{"compound": "cation-codoped polar orthorhombic Hf₀.₅Zr₀.₅O₂ containing Al (12.5% of cation sites) and Mo (6.25% of cation sites)", "system": "no applied stress, one quasirandom Hf₁₃Zr₁₃Al₄Mo₂O₆₄ supercell, single-domain homogeneous reversal, Pbcm-mediated, O crossing from one side of the cation planes to the other", "method": "HSE06 on r2SCAN+rVV10 geometries", "remark": "not checked against measurements", "switching barrier [meV per formula unit]": 197.9}
{"compound": "the reaction CoCl2* → CoCl* + Cl* on Co/Si-terminated CoSi(100) precovered with 20.5 Co per nm²", "system": "1.17 nm² cell", "method": "harmonic transition-state theory on rev-vdW-DF2", "remark": "this method missed its lab check on clean surfaces' barriers", "log10 of the backward rate constant in s⁻¹ (300 °C, per site at unit coverages)": 11.4, "log10 of the reaction probability per collision from the gas (300 °C)": 0.0}
{"compound": "quartz (SiO₂)", "space_group": "P3₂21", "system": "complex formed by a sulfur atom occupying an oxygen lattice site and the sodium interstitial, 0 charge state, S = 1/2, symmetry close to C1", "method": "r2SCAN on HSE06 geometries", "net spin on all the Na atoms [electrons]": 0.00, "net spin on all the O atoms [electrons]": 0.34, "net spin on all the S atoms [electrons]": 0.03, "net spin on all the Si atoms [electrons]": 0.63}
{"compound": "Sn solute at the Σ3 (111)[11̄0] STGB in fcc Rh", "system": "areal solute density 1/0.75 nm⁻²", "method": "RPBE", "remark": "the same calculation in r2SCAN missed its lab check", "segregation energy from a substitutional site in bulk Rh (negative if bound) (most stable site) [eV]": -0.03}